First-principles data

According to r²SCAN, cubic Lu4Os7Ge6 in Im-3m has a log moment slope with log volume of 12.5 and a hydrostatic bulk modulus of 189 GPa.

At the r²SCAN level, tetragonal Ti5Pd3 in P4/mmm shows a log moment slope with log volume of 2.09 and a hydrostatic bulk modulus of 150 GPa.

At the r²SCAN level, Ce3Ru4Al12 in P63/mmc shows a log moment slope with log volume of 3.53 and a hydrostatic bulk modulus of 120 GPa.

At the r²SCAN level, hexagonal HfTi2 in P6/mmm shows a log moment slope with log volume of 3.55 and a hydrostatic bulk modulus of 104 GPa.